Task: estimate the DFT-PBEsol result for a neutral missing Pt atom (site 3 of 3) in Zn6AgPt5 (Cmmm, no. 65) (36-atom cell, chemical potentials of the pure elements).
Answer: formation energy 1.48 eV

Q: What does DFT-PBEsol give for a neutral missing Ca atom in B2 PdCa (32-atom supercell, Ca-rich conditions) (remark: doubtful)?
A: The formation energy is 2.96 eV.

Q: What does MACE-MPA-0 (machine-learned potential) give for a neutral Ag vacancy in Ba2SrAg6 (P-31m) (27-atom cell, from the pure elements)?
A: The formation energy is 0.64 eV.

Q: What does PET-OMAD-S (machine-learned potential) give for a neutral missing Se atom (next to 1 Cd and 3 Zn) in ordered Cd0.125Hg0.125Zn0.75Se (P-42m, no. 111) (32-atom cell, chemical potentials of the pure elements)?
A: The formation energy is 2.87 eV.

Q: What does optB88-vdW give for a neutral Mn-on-Rh antisite (next to 6 Ga and 2 Mn) in Ga2Rh3Mn (P-3m1, no. 164) (36-atom cell, chemical potentials of the pure elements) (remark: doubtful: it includes the strain energy of another functional's geometry)?
A: The formation energy is 1.35 eV.

Task: estimate the MS-B86bl result for a neutral In-on-As antisite (site 2 of 3) in InGa7P5As3 (Cm) (32-atom cell, from the pure elements) (remark: doubtful: it includes the strain energy of another functional's geometry).
Answer: formation energy 2.40 eV

Task: estimate the DFT (r2SCAN) result for the neutral H interstitial in In4Pd3Pt (R-3m, no. 166) (32-atom cell, chemical potentials of the pure elements).
Answer: formation energy 0.78 eV

Task: estimate the MS-PBEl result for a neutral missing Ac atom in Ac2MgO4 (I4/mmm, no. 139) (35-atom cell, chemical potentials of the pure elements) (remark: doubtful: it includes the strain energy of another functional's geometry).
Answer: formation energy 10.60 eV

Task: estimate the DFT-PBEsol result for a neutral missing Y atom in AlYSi (P31m, no. 157) (54-atom cell, chemical potentials of the pure elements).
Answer: formation energy 3.14 eV

Q: What does DFT (r2SCAN) give for a neutral Sc vacancy (site 4 of 5) in YSc5InN7 (R3m) (42-atom cell, from the pure elements)?
A: The formation energy is 10.25 eV.

Q: What does LAK give for a neutral missing Al atom (site 2 of 3) in ordered Ga0.5Al0.5As (P3m1, no. 156) (36-atom cell, chemical potentials of the pure elements) (remark: doubtful: it includes the strain energy of another functional's geometry)?
A: The formation energy is 4.36 eV.

Q: What does PET-OMat-S (machine-learned potential) give for a neutral missing Hf atom in TaTiHf2N (P4/mmm, no. 123) (40-atom cell, chemical potentials of the pure elements)?
A: The formation energy is 3.59 eV.

Q: What does DFT (r2SCAN) give for a neutral F interstitial in Ag2TeS (Pc) (32-atom cell, from the pure elements) (remark: doubtful: it includes the strain energy of another functional's geometry)?
A: The formation energy is -1.18 eV.

Q: What does DFT (r2SCAN) give for a neutral Mn-on-Zn antisite in ZnMn2C (P63/mmc, no. 194) (32-atom cell, chemical potentials of the pure elements)?
A: The formation energy is 0.22 eV.

Task: estimate the rVV10 result for a neutral Se vacancy (site 1 of 3) in SrAg2SiSSe3 (P1) (32-atom cell, from the pure elements) (remark: doubtful: it includes the strain energy of another functional's geometry).
Answer: formation energy 1.53 eV

Task: estimate the PET-OMAD-S (machine-learned potential) result for a neutral Cd-on-Zn antisite in Cd2Hg3ZnS6 (P3m1) (48-atom cell, from the pure elements).
Answer: formation energy 0.11 eV

Task: estimate the DFT-PBEsol result for a neutral missing Ti atom in Pt3Ti2Zr3 (P63/mcm, no. 193) (32-atom cell, chemical potentials of the pure elements).
Answer: formation energy 2.33 eV

Q: What does DFT-PBEsol give for a neutral Al-on-Pd antisite in AlPd4Mg3 (I4/mmm, no. 139) (32-atom cell, chemical potentials of the pure elements)?
A: The formation energy is 1.40 eV.

Q: What does optPBE-vdW give for a neutral missing Ga atom in GaInNAs (Pmm2, no. 25) (32-atom cell, chemical potentials of the pure elements) (remark: doubtful: it includes the strain energy of another functional's geometry)?
A: The formation energy is 0.94 eV.

Q: What does BEEF-vdW give for a neutral missing Se atom (site 4 of 8) in ordered Hf0.5Zr0.25Ti0.25Se2 (P3m1, no. 156) (36-atom cell, chemical potentials of the pure elements) (remark: doubtful: it includes the strain energy of another functional's geometry)?
A: The formation energy is 3.39 eV.

Task: estimate the DFT-PBEsol result for the neutral H interstitial in VMnTlBr6 (P312, no. 149) (27-atom cell, chemical potentials of the pure elements).
Answer: formation energy 0.79 eV

Task: estimate the hybrid DFT (HSE06) result for a neutral missing In atom in In2Ag6Au (C2/m, no. 12) (36-atom cell, chemical potentials of the pure elements) (remark: doubtful: it includes the strain energy of another functional's geometry).
Answer: formation energy 1.16 eV

Q: What does rVV10 give for a neutral S-on-Se antisite (site 3 of 3) in CdZn5S3Se3 (Cm) (36-atom cell, from the pure elements) (remark: doubtful: it includes the strain energy of another functional's geometry)?
A: The formation energy is -0.50 eV.

Task: estimate the DFT-PBEsol result for a neutral missing Si atom (site 3 of 4) in Ti5W3Si8 (Pmm2, no. 25) (32-atom cell, chemical potentials of the pure elements).
Answer: formation energy 2.96 eV

Q: What does hybrid DFT (HSE06) give for a neutral Cu-on-Au antisite (site 2 of 7) in CuAu14Ge (Amm2, no. 38) (32-atom cell, chemical potentials of the pure elements) (remark: doubtful: it includes the strain energy of another functional's geometry)?
A: The formation energy is -0.07 eV.

Q: What does PET-OMat-S (machine-learned potential) give for a neutral Zr-on-Sn antisite in SnRhZr6 (Pm-3, no. 200) (32-atom cell, chemical potentials of the pure elements)?
A: The formation energy is 1.88 eV.

Q: What does mBEEF give for a neutral missing Se atom in Cd6SSe2Te3 (P-4m2, no. 115) (24-atom cell, chemical potentials of the pure elements) (remark: doubtful: it includes the strain energy of another functional's geometry)?
A: The formation energy is 2.41 eV.

Task: estimate the hybrid DFT (HSE06) result for a neutral missing P atom (4-fold site) in Zn2Ag2Sr3P4 (P-3m1, no. 164) (33-atom cell, chemical potentials of the pure elements) (remark: doubtful: it includes the strain energy of another functional's geometry).
Answer: formation energy 3.25 eV

Q: What does hybrid DFT (HSE06) give for a neutral missing Ga atom (site 3 of 5) in SnGa7Ba2 (P-4m2, no. 115) (30-atom cell, chemical potentials of the pure elements) (remark: doubtful: it includes the strain energy of another functional's geometry)?
A: The formation energy is 0.66 eV.

Task: estimate the MACE-MPA-0 (machine-learned potential) result for a neutral Zn-on-Pt antisite in Zn4Cu3Pt (Pmma, no. 51) (32-atom cell, chemical potentials of the pure elements).
Answer: formation energy 1.15 eV

Task: estimate the DFT-PBEsol result for a neutral Ir vacancy (next to 10 Ir and 2 Zr) in ZrIr7 (Fm-3m) (32-atom cell, Ir-rich) (remark: doubtful).
Answer: formation energy 2.27 eV

Q: What does r2SCAN+D3(BJ)-ATM give for a neutral Hf-on-Zr antisite (15-fold site) in Ga3Zr7Hf3Sb3 (P-62m, no. 189) (32-atom cell, chemical potentials of the pure elements)?
A: The formation energy is 0.31 eV.